Calculated properties

rhombohedral Sc4CuZnGa2 (space group R-3m, rhombohedral) was studied in PBEsol, where its density of states within about 0.2 eV of the Fermi level equals 0.774 states/eV per atom. Within r2SCAN, orthorhombic Cu2CdGeSe4 (space group Aem2, orthorhombic) is found to have an energy relative to the I-42m order of 20.04 meV/atom. Within EAM (force field), monoclinic Ag3Pd5 (space group C2/m, monoclinic) (C2/m ordering, 46% unlike pairs) is found to have a volume of 15.5 Å³/atom. Within PET-OMat-S (machine-learned potential), monoclinic LiCuBi2Se4 (space group P2/m, monoclinic) is found to have a bulk modulus of 49 GPa. cubic TaMo3 (space group Fm-3m, cubic) was studied in PBEsol, where its bulk modulus equals 265 GPa. tetragonal CrPt5 (space group P4/mmm, tetragonal) (+0.5% equibiaxial strain in (001)) was studied in LDA, where its density of states within about 0.2 eV of the Fermi level equals 1.296 states/eV per atom and its largest spin moment on one atom equals 0.000 μB. Within rVV10, monoclinic VCdBr4 (space group C2/m, monoclinic) (all spins aligned parallel) is found to have a lattice constant a of 13.97 Å, a lattice constant b of 3.937 Å, a lattice constant c of 6.922 Å, a density of 4.834 g/cm³ and a mean distance to the nearest neighbour of 2.689 Å. Within r2SCAN, rhombohedral W5Al2C3 (space group R-3m, rhombohedral) is found to have a density of states within about 0.2 eV of the Fermi level of 0.604 states/eV per atom. Within HSE06+D3, rhombohedral PbZnTe2 (space group R3m, rhombohedral) (-1% equibiaxial strain in (0001)) (remark: without LO-TO splitting) is found to have a top optical phonon of 216 cm-1. trigonal SrMgPd2Si2 (space group P-3m1, trigonal) was studied in PBEsol, where its energy of formation equals -0.70 eV/atom. orthorhombic W2Nb3Ni (space group Pmmm, orthorhombic) was studied in PET-OMat-S (machine-learned potential), where its energy of formation equals 0.27 eV/atom. Within HSE12s, MoW3Te8 (space group Pm) is found to have a density of states within about 0.4 eV of the Fermi level of 0.163 states/eV per atom. Within r2SCAN, Ti4InGaC2 (space group R-3m) is found to have a volume of 14.3 Å³/atom. tetragonal LaPd6Bi (space group P4/mmm, tetragonal) was studied in SCAN, where its density of states within about 0.2 eV of the Fermi level equals 0.296 states/eV per atom. In experiments on Cr (Im-3m), the density is 7.18 g/cm³ (293 K). hcp Cr was studied in r2SCAN, where its density equals 7.455 g/cm³, its mean distance to the nearest neighbour equals 2.447 Å, its lattice constant a equals 2.447 Å, its lattice constant c equals 4.468 Å and its shortest distance from Cr to another atom equals 2.447 Å. Within r2SCAN, orthorhombic SrCu2SiSe4 (space group I222, orthorhombic) is found to have an onset of strong absorption (10 per μm) of 2.471 eV, a reflectance at 589 nm of 26.46 %, a refractive index at 589 nm of 3.111, an extinction coefficient at 589 nm of 0.150, a refractive index at 193 nm of 2.273 and an extinction coefficient at 193 nm of 1.957.